With r2SCAN+rVV10, we obtain for the reaction [C5H7O2]* + MoCl5 → Cl* + [C5H7O2]MoCl4 at a full inhibitor layer of acetylacetone (enol) (bound by Hacac + NH2* → C5H7O2* + NH3; 3.4 per nm²), less one molecule per cell, on a-Si3N4 slab terminated by NH2 (4.3 nm⁻²) and NH (4.3 nm⁻²) (slab cell with a surface area of 1.16 nm²) (remark: one patch of a glass that a learned potential made; the slab has a lower form) a reacting Mo–O bond distance at the saddle point of 2.14 Å, a reacting Cl–Si bond distance at the saddle point of 2.93 Å, a reacting Mo–Cl bond distance at the saddle point of 2.37 Å and a reacting O–Si bond distance at the saddle point of 2.13 Å.

Calculations on one CH4 molecule in vitreous SiO2 (guest stationary in the most stable position of one cell, its centre 3.01 Å from the nearest atom of the empty glass, nearest guest–host pair H–O at 2.68 Å) with r2SCAN+rVV10 (remark: a learned potential made the glass) yield a largest harmonic wavenumber of the guest species with the host immobilized of 3160 1/cm, a 2nd largest harmonic wavenumber of the guest species with the host immobilized of 3150 1/cm, a 3rd highest guest harmonic frequency in the frozen-host approximation of 3130 1/cm, a 4th highest harmonic frequency of the guest (host atoms fixed) of 3020 1/cm, a 5th highest harmonic frequency of the guest (host atoms fixed) of 1540 1/cm and a 6th highest harmonic frequency of the guest (host atoms fixed) of 1540 1/cm.

With PBE0-D3(BJ)//ωB97X-D3(BJ), we obtain for gas-phase ligand exchange between SiHCl3 and Al(C2H5)3 to form SiHCl2CH2CH3 and Al(C2H5)2Cl (remark: not checked against measurements) an enthalpy of reaction at 298 K of -104.6 kJ mol⁻¹.

Calculations on the reaction AlCl3 → AlCl2* + Cl* at a full inhibitor layer of aniline (bound by aniline → C6H6N* + ½ H2; 1.9 per nm²), less one molecule per cell, on clean Ru(0001) (supercell area 1.57 nm², p_gas = 10 Pa) with transition-state theory on r2SCAN+rVV10 (remark: not checked against measurements; the product can fall back, so it assumes a further step that takes 1 s; with estimated vibrations) yield a log10 of net reaction events per site per second at 150 °C, disregarding competing reactions of 4.2, a log10 of net reaction events per site per second at 250 °C, disregarding competing reactions of 3.7 and a log10 of net reaction events per site per second at 350 °C, disregarding competing reactions of 3.3.

Calculations on the Mo(111)-mediated conversion of the SiOC(CH3)(CHC(CH3)(O)) adsorbate to acetylacetonate and Si adspecies (acac: acetylacetonate) with r2SCAN+rVV10//rev-vdW-DF2 (remark: the same calculation in rev-vdW-DF2 missed its lab check; the barrier may be too low, as DFT didn't follow the whole path) yield a forward activation barrier from the adsorbed reactant of 0.53 eV.

With DFT-r2SCAN, we obtain for an additional aluminum atom in the amorphous MgSiO3 matrix (in charge state 0, mean value across supercells) (remark: a learned potential made the glass) a Bader charge of Al at the transition state of migration of 1.31 e, a total magnetization at the diffusion saddle point of 1 μB, a shortest interatomic distance to Al at the migration transition state of 1.85 Å and a strain energy of the glass at the transition state of migration of 5.99 eV.

With r2SCAN with HSE06 band edges, we obtain for Si on Hf's site in HfZrO4 (space group P21) (an ordered alloy, in the growth that favours it most, with chemical potentials relative to the elements of -7.11 eV for Si and -9.21 eV for Hf) (remark: not checked against measurements) a charge-state 0 formation energy (EF at the VB maximum) of 2.68 eV, a charge-state -1 formation energy (EF at the VB maximum) of 7.44 eV, a charge-state -2 formation energy (EF at the VB maximum) of 12.42 eV and a defect formation energy E^f for a mid-gap Fermi level of 2.68 eV.

With PBE0-D3(BJ)/SMD//B3LYP-D4 with no outer waters, we obtain for the aqueous conversion of [Co(H2O)6]³⁺ (octahedral, singlet) to [Co(H2O)6]³⁺ (octahedral, quintet) (remark: not checked against measurements) a standard Gibbs energy change at 25 °C of 7.3 kJ mol⁻¹.

Calculations on interstitial N2 in amorphous In-Ga-O (In:Ga = 2:1) (void-adjacent site where it sits as molecular N2 in charge state 0, neither N bonded to a metal, EF at the CBM, relative to N2 gas) with DD-PBE0 (remark: a learned potential made the glass; not checked against measurements; without dispersion; one site in one model) yield an energy of formation for charge state 0 of 2.43 eV.

With optB88-vdW//r2SCAN+rVV10, we obtain for the reaction SiMe3(NMe2) → C5H14NSi* + H* (by C-H scission, on the surface's metal atoms; SiMe3(NMe2) = (dimethylamino)trimethylsilane) on W(110) with a (2×1) array of threefold-coordinated O adatoms at a coverage of 0.5 ML (slab cell with a surface area of 1.13 nm²) (remark: not checked against measurements) an adsorbed-product state energy with respect to the isolated reactants (with annealing of the surface) of -0.63 eV.

Calculations on a pair made of a F interstitial defect and a F interstitial defect in IGZO (space group P2/m) (Ga and Zn ordered in rows, charge -1, spin 1/2, about Cs symmetry, nucleus: In with 6 O at 2.15 to 2.24 Å, 4.58 Å from the atom with the most spin, mean of 2 alike) with DFT-HSE06 (remark: this charge is never the stable one) yield an indium-115 quadrupole coupling constant eQV_zz/h of 167 MHz, an asymmetry parameter of the electric-field-gradient (EFG) tensor of 0.64, a site spin magnetisation (Voronoi-cell integration) of 0.001 electrons, a p-orbital spin population in the atom's PAW sphere of 0.001 electrons and a d-orbital spin population in the atom's PAW sphere of 0.001 electrons.

With DFT-r2SCAN, we obtain for Re on Hf's site in monoclinic HfO2 (space group P21/c) (net spin 1 μB at charge -4 and 0 μB at charge -5) (remark: an unsure charge correction; such barriers missed their lab check, and real ones can be far lower) a classical electron-capture energy barrier from the crossing of the configuration-coordinate curves, initial charge -4 of 0.05 eV and a Marcus barrier for conduction-band electron capture by the -4 charge state of 0.05 eV.

Calculations on an isolated pair of neutral Si and Pb atoms (lowest electronic state found, relative to the separate atoms) with scalar-relativistic Hartree-Fock (remark: not checked against measurements) yield an energy relative to the separated atoms at R = 0.25 Å of 10688.3 eV, an energy relative to the separated atoms at R = 0.3 Å of 6872.9 eV, an energy relative to the separated atoms at R = 0.35 Å of 4649.1 eV, an energy relative to the separated atoms at R = 0.4 Å of 3252.6 eV, an energy relative to the separated atoms at R = 0.45 Å of 2323.1 eV and an energy relative to the separated atoms at R = 0.5 Å of 1693.8 eV.

Calculations on the reaction Co(CO)3(NO)* → Co(CO)3* + NO* on Co(0001) with optB88-vdW//rev-vdW-DF2 (remark: the same calculation in rev-vdW-DF2 missed its lab check; a ligand is bound by another atom than usual; it probably has a faster way to split) yield a forward activation barrier from the adsorbed reactant of 0.23 eV.

Calculations on gaseous ZrCl3(OPh)⁺ (doublet, cation of: trichloro(phenoxo)zirconium) with ωB97X-D3(BJ) yield a Zr Hirshfeld charge of 0.76 e, a Hirshfeld (stockholder) charge of each Cl atom of -0.10 e, a Hirshfeld charge on the phenoxo ligand of 0.57 e, a Hirshfeld spin population ρ_spin(Zr) of 0.02, a Hirshfeld spin on each Cl of 0.01 and a Hirshfeld spin population on the phenoxo ligand of 0.97.

Calculations on the electron-induced cleavage of a free TaCl(NH2) molecule into neutral TaCl, the NH2⁺ fragment ion and 2 outgoing electrons with r2SCAN-D4//ωB97X-D3(BJ) (remark: not checked against measurements; a ground state's spin is unsure) yield a thermochemical threshold at 0 K of 15.88 eV.

Calculations on a free pair of neutral magnesium and rubidium atoms (state: lowest found, ratio: interaction energy / unscreened nuclear repulsion energy) with scalar-relativistic r2SCAN (remark: not checked against measurements) yield an interatomic screening function at 0.5 Å separation of 0.0732, an interatomic screening function at 0.6 Å separation of 0.0509, an interatomic screening function at 0.7 Å separation of 0.0352, an interatomic screening function at 0.8 Å separation of 0.0253, an interatomic screening function at 0.9 Å separation of 0.0190 and an interatomic screening function at 1 Å separation of 0.0148.

Calculations on the gas-phase reaction Zr(SiMe3)(OMe)3 → Zr(OMe)3 + SiMe3 with r2SCAN-D4//PBE0-D3(BJ) (remark: not checked against measurements) yield a DH_298 (bond dissociation enthalpy) of 221.9 kJ mol⁻¹.

With binary-encounter-Bethe (BEB) theory on Hartree-Fock orbitals with an ωB97M-V threshold, we obtain for gaseous Mo(NMe2) (name: (dimethylamido)molybdenum) (remark: not checked against measurements; Hartree-Fock's electronic state may differ from DFT's) a total ionisation cross section σ_ion for 50 eV electrons of 13.9 Å², a total ionisation cross section σ_ion for 70 eV electrons of 14.3 Å², a total ionisation cross section σ_ion for 100 eV electrons of 13.7 Å², a total ionisation cross section σ_ion for 200 eV electrons of 10.7 Å², a total ionisation cross section σ_ion for 500 eV electrons of 6.27 Å² and a total ionisation cross section σ_ion for 1000 eV electrons of 3.79 Å².

Calculations on the sixth transition state in the aqueous cleavage of the Si-N bond of Si(NH2)3-NHSi(OH)3 (a cluster model of silicon nitride) by acid hydrolysis with H3O⁺ (3 further explicit waters, etchant at 1 mol/L, associative path; at this point: Si-N breaks) with B3LYP-D4/C-PCM yield a d(Si–N) for the bond to the leaving group of 2.652 Å and a modulus of the imaginary frequency ωi of 101 1/cm.

Calculations on a Pt atom occupying a W lattice site in 2H-tungsten diselenide with DD-RSH-CAM yield a highest stable charge state of 1 e.

With ωB97M-V//ωB97X-D3(BJ), we obtain for the gas-phase dissociation NHMe → CH3 + NH (parent molecule: methylaminyl radical) (remark: not checked against measurements) a ΔE_diss(0 K) of 3.35 eV.

Calculations on lithium niobate (space group R3c) (LiNbO3 prototype, uniaxial deformation normal to the (11-20) plane, zero transverse strain) with DFT-r2SCAN yield a σ_true (tension, ε = 12%) of 9.70 GPa.

With r2SCAN+rVV10, we obtain for an unsupported 6-cation-layer ZrO2 (100) slab cleaved from the monoclinic P21/c phase (bare surfaces) (remark: not checked against measurements) an avg. bond length of surface O (CN = 2) of 1.98 Å, a mean net Bader charge of surface O coordinated to 2 metal atoms of -1.21 e, an avg. bond length of surface O (CN = 4) of 2.25 Å and a mean net Bader charge of surface O coordinated to 4 metal atoms of -1.39 e.